First-principles data

According to DFT-HSE06, In on Zr's site in monoclinic ZrO2 [P21/c] (charge 0, spin 1/2, about C1 symmetry, nucleus: Zr with 7 O at 2.09 to 2.20 Å, 2.09 Å from the atom with the most spin) (remark: a lower, rearranged state exists; the isotropic part lacks core polarization) has an axial ⁹¹Zr hyperfine coupling b (A∥ = a + 2b) of -0.61 MHz.